Computed values

gaseous VI2, name: vanadium diiodide
functional: binary-encounter-Bethe (BEB) theory on Hartree-Fock orbitals with an ωB97M-V threshold
remark: not checked against measurements; its ionization threshold is unsure; Hartree-Fock's electronic state may differ from DFT's
σ$_{max}$ (total electron-impact ionization): 15.1 Å²
energy of the electron-impact ionisation cross-section maximum: 52 eV

amorphous WO$_3$ with 4.1 OH/nm² (model of the native oxide on W), Hf(NO3)4 adsorbed, in-plane cell area 1.46 nm²
functional: HSE06-D3(BJ)//r²SCAN+rVV10
remark: not checked against measurements; one patch of a glass that a learned potential made
ΔE$_{ads}$ for the molecularly adsorbed state (negative = stable): -1.43 eV

Y$_2$Si$_2$O$_7$ (amorphous), reaction Y-O + H2O → Y-OH + H-O of one molecule with one Y-O bond, at one 2.26 Å bond picked for a low product, with the attacked Y bonded to 8 O, and the leaving O to 1 Si and 2 Y at angles of 98° and 141° to the bond, before the molecule comes
functional: r²SCAN+rVV10
remark: a learned potential made the glass
net Bader charge of the yttrium atom under attack: 2.32 e
Bader charge of the leaving oxygen: -1.56 e

TaC (tantalum monocarbide) (Fm-3m), Ag diffusion by exchange with a vacancy, substitutional on the Ta site, paired with V_Ta
functional: PBEsol on r²SCAN geometries
remark: the same calculation in r2SCAN missed its lab check
diffusion activation energy at constant vacancy concentration: 4.66 eV

Ru interstitial in a-Ga$_2$O$_3$, charge state +2, E$_F$ at midgap, averaged over the lowest-energy site of each cell
functional: r2SCAN meta-GGA
remark: not checked against measurements; a learned potential made the glass; charge or spin leaves the guest in some cells; an electronic state is unsure
solution energy relative to bulk Ru: 0.71 eV
solution energy relative to a free ruthenium atom: -5.56 eV

amorphous SiO$_2$ surface with an OH density of 4.1 nm⁻², reaction O-[C4H12NSi]* + Hf(NMe2)4 → O-Hf(NMe2)3* + [C4H12NSi]NMe2 (Hf(NMe2)4 = tetrakis(dimethylamido)hafnium) at a full inhibitor layer of bis(dimethylamino)dimethylsilane (bound by SiMe2(NMe2)2 + H* → SiC4H12N* + C2H7N; 2.1 per nm²), less one molecule per cell,, 1.45 nm² surface unit cell, gas-phase pressure of 10 Pa
functional: transition-state theory on r²SCAN+rVV10
remark: not checked against measurements; one patch of a glass that a learned potential made; the reference layer relaxed to a lower form; the slab has a lower form; with estimated vibrations
log10 of the forward prefactor in s⁻¹ at 250 °C, with the adsorbed state as the initial state: 9.9
log10 of the forward rate constant from the adsorbed state (s⁻¹) at 250 °C: -4.4

gas-phase IrF homolysis to Ir and F
functional: B2GP-PLYP-D3(BJ)//ωB97X-D3(BJ)
remark: not checked against measurements; includes a large, rough spin-orbit shift
energy required to break the bond at T = 0 K: 3.99 eV

dimerized Ge(100) slab (2×1 reconstruction, one terminal H per dimer atom), band of the rock of CH3 bonded to C (mixed with the rock of CH2 bonded to C and N; the 3rd highest in wavenumber of 4 such; one mode per cell) at the reacting site after the step Ge-H* + Hf(NEtMe)4 → Ge-Hf(NEtMe)3* + HNEtMe, 1.3 nm² per periodic cell
functional: r²SCAN+rVV10
remark: the product may have lower forms
ω$_{harm}$: 791 cm-1
harmonic wavenumber ν̃ of the deuterated analogue (D instead of H): 586 cm-1